Simulation summary

| formula | system | theory | remark | In 3d chemical shift in binding energy, referenced to the average of all In sites in the defect-free film [eV] |
|---|---|---|---|---|
| amorphous InGaZnO4 (cooled at 270 K/ps) | In atom (with a share of the trapped electrons; neighbours O at 2.08, 2.13 and 2.29 Å; nearest metal In at 3.08 Å; 1.74 Å from the defect) at an O vacancy (charge 0; the missing O was bonded to 2 In and 1 Ga; nearest metals In at 1.7 Å, In at 2.1 Å, Ga at 2.4 Å, Ga at 3.1 Å and Ga at 3.4 Å) | HSE06 ΔSCF on r2SCAN geometries | not checked against measurements; a learned potential made the glass; the structure isn't a minimum in HSE06 | -0.72 |